We ran DFT (r2SCAN) on Tb6As5 (C2/m) and found that its density is 7.57 g/cm³, its energy above competing phases is 21 meV/atom and its states at Fermi level is 0.24 per eV per atom.

We ran r2SCAN+U on NiTeO₄ (P2/c) and found that its density is 6.39 g/cm³ and its energy above competing phases is 7 meV/atom.

When Zn₃In₂Te₆ (C2) is calculated with DFT (r2SCAN), the density is 5.57 g/cm³, the energy above competing phases is 9 meV/atom and the cohesive energy is 2.59 eV/atom.

We ran DFT (r2SCAN) on Y₃ZrPd₁₂ (P4/mmm) and found that its density is 10.05 g/cm³, its energy above competing phases is 1 meV/atom, its cohesive energy is 5.08 eV/atom and its states at Fermi level is 0.25 per eV per atom.

We ran DFT (r2SCAN) on BeGeAsP (Cc) and found that its density is 4.19 g/cm³, its energy above competing phases is 3 meV/atom and its cohesive energy is 3.77 eV/atom.

We ran rev-vdW-DF2 on α-AuSe and found that its density is 9.68 g/cm³, its energy above competing phases is -25 meV/atom and its states at Fermi level is 0.14 per eV per atom.

When LaP₅ (P2₁/m) is calculated with DFT (r2SCAN), the density is 3.72 g/cm³, the energy above competing phases is -14 meV/atom and the cohesive energy is 4.18 eV/atom.

When Pd₄Ag₃ (Immm) is calculated with DFT (r2SCAN), the density is 11.23 g/cm³, the energy above competing phases is 13 meV/atom, the cohesive energy is 3.63 eV/atom and the states at Fermi level is 0.52 per eV per atom.